Crystal	Symmetry	Case	Method	Result
H-type La2Si2O7	P-1	neutral La vacancy (site 2 of 4), 44-atom cell	r2SCAN+D3(BJ)-ATM	calculated widest DOS gap near the Fermi level EF 4.051 eV; calculated energy separation between the highest filled and lowest empty states 0.222 eV
(11-20)-oriented rhombohedral YHfP2 surface	No. 166	t_film = 5.7 Å	r2SCAN meta-GGA	average DOS within approximately ±0.2 eV of the Fermi level 0.357 states/eV per atom
delafossite AgInO2	-	scandium-for-silver substitution, 1 out of 7	DFT (PBEsol)	energy of substitution -2.8 eV
rhombohedral SrBi2Al2O7	No. 155	neutral vacancy on the bismuth sublattice, 48-atom cell, chemical potentials of the pure elements	HSE06 hybrid DFT	ΔEf 7.3 eV